Computed values

With r2SCAN+U+rVV10, we obtain for MnCdAg<sub>2</sub>Br<sub>6</sub> in R3 a m<sub>e</sub>* of 0.26 m_e. Calculations on chalcopyrite MgSiN2 in I-42d with DFT (r2SCAN) yield a m<sub>e</sub>* of 0.43 m_e. With DFT (r2SCAN), we obtain for AgYOS in Pcca a m<sub>e</sub>* of 1.50 m_e. With DFT (r2SCAN), we obtain for Ra<sub>2</sub>NpCmO<sub>6</sub> in C2/m a m<sub>e</sub>* of 5.80 m_e. Calculations on Be<sub>2</sub>TeSe in P-4m2 with DFT (r2SCAN) yield a m<sub>e</sub>* of 0.35 m_e. Calculations on double perovskite RuTmBa<sub>2</sub>O<sub>6</sub> with DFT (r2SCAN) yield a m<sub>e</sub>* of 0.87 m_e. With DFT (r2SCAN), we obtain for K<sub>2</sub>H<sub>2</sub>P<sub>2</sub>O<sub>6</sub>·H<sub>2</sub>O in P2<sub>1</sub>/c a m<sub>e</sub>* of 1.00 m_e. Calculations on Na<sub>6</sub>TeO<sub>6</sub> (sodium orthotellurate) in R-3 with DFT (r2SCAN) yield a m<sub>e</sub>* of 0.42 m_e. Calculations on C12H12Br4CuN2 in P-1 with r2SCAN+rVV10 yield a m<sub>e</sub>* of 28.00 m_e. With r2SCAN+U, we obtain for Co<sub>6</sub>SrO<sub>11</sub> in P6<sub>3</sub>/mmc a m<sub>e</sub>* of 41.00 m_e. With r2SCAN+rVV10, we obtain for Y<sub>7</sub>C<sub>2</sub>NI<sub>12</sub> in P-1 a m<sub>e</sub>* of 1.90 m_e. With DFT (r2SCAN), we obtain for ZnP in Pbca a m<sub>e</sub>* of 0.31 m_e. With DFT (r2SCAN), we obtain for ordered Rb₀.₇₅Li₀.₂₅Pb in Cmcm a m<sub>e</sub>* of 0.31 m_e. Calculations on BiYCa<sub>2</sub>O<sub>6</sub> in R3 with DFT (r2SCAN) yield a m<sub>e</sub>* of 0.78 m_e. With r2SCAN+rVV10, we obtain for RbAs<sub>4</sub>O<sub>6</sub>I in P6/mmm a m<sub>e</sub>* of 0.53 m_e. With r2SCAN+rVV10, we obtain for Na2ScNpTe4 in P2/m a m<sub>e</sub>* of 0.68 m_e.